{"formula": "free-standing (001) slab of polar orthorhombic (Pca21) Hf0.5Zr0.5O2 with 6 cation layers", "case": "polar axis c, Hf and Zr in alternate planes, at +1.5% biaxial strain, bare, faces named by its polarization as cut", "xc": "r²SCAN+rVV10", "remark": "this method missed its lab check; the film left that phase as it relaxed, and what it became depends on the search", "change from the bulk in the spacing between cation layers 1 and 2 (counted from the polarization's positive face) [%]": -11.3, "change from the bulk in the spacing between cation layers 2 and 3 (counted from the polarization's positive face) [%]": 12.1, "change from the bulk in the spacing between cation layers 3 and 4 (counted from the polarization's positive face) [%]": -9.6, "change from the bulk in the spacing between cation layers 4 and 5 (counted from the polarization's positive face) [%]": 12.1, "change from the bulk in the spacing between cation layers 5 and 6 (counted from the polarization's positive face) [%]": -11.3}
{"formula": "a free-standing (-111) film of 8 cation layers cut from monoclinic (P21/c) HfO2", "case": "bare", "xc": "r²SCAN+rVV10", "remark": "this method missed its lab check", "change from the bulk in the spacing between cation layers 1 and 2 (counted from the surface, mean of both faces) [%]": 0.5, "change from the bulk in the spacing between cation layers 2 and 3 (counted from the surface, mean of both faces) [%]": 0.1, "change from the bulk in the spacing between cation layers 3 and 4 (counted from the surface, mean of both faces) [%]": 0.1, "change from the bulk in the spacing between cation layers 4 and 5 (counted from the surface, mean of both faces) [%]": 0.0}
{"formula": "free-standing (101) slab of polar orthorhombic (Pca21) ZrO2 with 8 cation layers", "case": "polar axis c, in-plane lattice relaxed, with areas as cut, with 1 × (OH⁻ added on the positive face and H⁺ added on the negative face) per 37 Å² cell", "xc": "r²SCAN+rVV10", "remark": "not checked against measurements", "change from the bulk in the spacing between cation layers 1 and 2 (counted from the polarization's positive face) [%]": -8.8, "change from the bulk in the spacing between cation layers 2 and 3 (counted from the polarization's positive face) [%]": 1.0, "change from the bulk in the spacing between cation layers 3 and 4 (counted from the polarization's positive face) [%]": 0.3, "change from the bulk in the spacing between cation layers 4 and 5 (counted from the polarization's positive face) [%]": 1.6, "change from the bulk in the spacing between cation layers 5 and 6 (counted from the polarization's positive face) [%]": -1.1, "change from the bulk in the spacing between cation layers 6 and 7 (counted from the polarization's positive face) [%]": 6.4}